compound; symmetry; system; method; result
monoclinic tin(II) bromide; C2/m; uniaxial strain ∥ [100]: -1.5%; r2SCAN+rVV10; distance from Sn to its farthest first-shell neighbor 3.038 Å
monoclinic Cu4S6SiSn; Cm; (001) in-plane biaxial strain of -3.6%; DFT-HSE06; "distance from Sn to its farthest first-shell neighbor 2.512 Å; εzz (z normal to the (001) plane) 2.383 %"
monoclinic HgPb2Se6Sn3; C2/m; uniaxial strain ∥ [010]: -1%; DFT-r2SCAN; "distance from Sn to its farthest first-shell neighbor 3.482 Å; average transverse strain 0.289 %"
alpha-tin monosulfide; -; -; DFT-r2SCAN; distance from Sn to its farthest first-shell neighbor 2.643 Å
monoclinic O6PbSnSr2; P21/c; under 12 GPa; DFT-HSE06; "distance from Sn to its farthest first-shell neighbor 2.028 Å; volumetric change -6.780 %"
BaAg2SnS4; I222; -3.6% uniaxial strain along [010]; DFT-HSE06; "distance from Sn to its farthest first-shell neighbor 2.393 Å; average transverse strain 1.234 %"
monoclinic CdPbSe4Sn2; P2/m; uniaxial strain ∥ [100]: -1.5%; DFT-r2SCAN; distance from Sn to its farthest first-shell neighbor 3.055 Å